Within r2SCAN meta-GGA, Cr2FeMn (#47) is found to have an average imaginary part of the interband relative permittivity (800–2500 nm) of 22.

Within r2SCAN meta-GGA, PdTiZr6 (#139) (remark: metallic, and in good metals electrons carry most of the heat) is found to have a bulk-to-shear modulus ratio of 2.60, a longitudinal acoustic velocity of 4.71 km/s, a transverse sound velocity of 2.38 km/s, an average acoustic velocity of 2.66 km/s, a T_Debye of 286 K and a minimum lattice contribution to the thermal conductivity of 0.68 W/m-K.

Within r2SCAN meta-GGA, BeF5In (#15) is found to have a size of the In NMR quadrupolar coupling C_Q of 48.6 MHz and a highest ν_NQR(In) of 7.82 MHz.

Ag3CuRh2O6 (C2/m) was studied in r²SCAN+U, where its magnetization M equals 0.17 μB per atom.

Within r2SCAN meta-GGA, TiCuAuZn (F-43m) is found to have a density of states at the Fermi level of 0.43 per eV per atom.

Within r2SCAN meta-GGA, disodium acetylide (#142) is found to have a principal component of the electric field gradient at the sodium site of 0.39 ×10²¹ V/m², an asymmetry parameter of the electric field gradient at Na of 0.97, a size of the Na NMR quadrupolar coupling C_Q of 0.975 MHz, a highest ν_NQR(Na) of 0.558 MHz, a principal component of the electric field gradient at the carbon site of -6.73 ×10²¹ V/m² and an asymmetry parameter of the electric field gradient at C of 0.02.

GeSeY2 (#141) was studied in r²SCAN+rVV10, where its CIELAB lightness L* equals 66, its a* (CIELAB colour) equals 1, its colour coordinate b* equals -1 and its CIE 1976 a,b chroma equals 1.

NiRuSc (#74) was studied in r2SCAN meta-GGA, where its bare intraband plasma frequency ħω_p equals 4.02 eV, its lowest principal unscreened plasma frequency equals 3.14 eV, its lowest plasmon energy equals 10.13 eV, its plasmonic FOM (−Re ε/Im ε) at 633 nm equals 0.23, its opaque-surface solar absorptance α_sol equals 34 % and its daylight transmission at 10 nm thickness equals 15 %.